1. an isolated pair of neutral Ba and Os atoms, lowest electronic state found, head-on collision, by centre-of-mass energy: scalar-relativistic LDA (remark: not checked against measurements) r_min at 300 eV 1.012 Å, r_min at 1000 eV 0.764 Å, r_min at 3000 eV 0.564 Å
2. clean GaAs(001)-c(4×4)α surface, neutral Zn atom on Ga's site, 1.28 nm² cell: r²SCAN+rVV10 (remark: this method missed its lab check; may include the trapping of the dopant's carrier) energy of the atom in the outermost layer relative to the ninth layer -0.49 eV, segregation energy from the ninth atomic layer to the third atomic layer (negative if favourable) -0.14 eV, segregation energy from the ninth atomic layer to the fifth atomic layer (negative if favourable) -0.02 eV, segregation energy from the ninth atomic layer to the seventh atomic layer (negative if favourable) 0.00 eV
3. bare MgO(100) surface, C atom (bonded to H, 2 C and Zr; one of 5 alike) of intact adsorbed ZrCp(NMe2)3, coverage 0.71 per nm²: r²SCAN+rVV10 (remark: a bond of the surface opens) d_C-H 1.08 Å, d_C-C 1.40 Å, d_C-Zr 2.75 Å, vertical distance above the highest heavy atom of the adsorbate-free surface 5.2 Å
4. LiPd2Sn in Fm-3m, cubic, r2SCAN structure: r²SCAN + Boltzmann transport with a constant relaxation time (remark: this method missed its lab check on Hall coefficients for a constant mean free path; the lattice has imaginary phonons at 295 K in one or more functionals) ordinary R_H at 295 K (low-field limit, negative if electron-like) 0.232 ×10⁻¹⁰ m³/C